{"compound": "bare TiN(100) versus amorphous SiO2 with 4.1 OH per nm²", "system": "initial uptake of RuO4 after the inhibitor acetylacetone (enol) (100 Pa; a full layer wherever it stays), precursor at 10 Pa", "method": "transition-state theory on optB88-vdW//r2SCAN+rVV10 (no better than guessing on published processes)", "remark": "r2SCAN+rVV10 missed its lab check on sticking probabilities; first steps on ideal surfaces, not a film's selectivity; one patch of a glass that a learned potential made; the limits are for a further step that takes 1 s or no time; the slab has a lower form; this approach missed its lab check on selectivity; uptake on TiN(100) is rough", "lower limit of lg(r_TiN(100)/r_SiO2) at 150 °C": 10.1, "lower limit of lg(r_TiN(100)/r_SiO2) at 250 °C": 8.8, "lower limit of lg(r_TiN(100)/r_SiO2) at 350 °C": 7.7, "log10 of the TiN(100)/SiO2 uptake rate ratio, upper limit, at 150 °C": 22.2, "log10 of the TiN(100)/SiO2 uptake rate ratio, upper limit, at 250 °C": 20.8, "log10 of the TiN(100)/SiO2 uptake rate ratio, upper limit, at 350 °C": 19.7}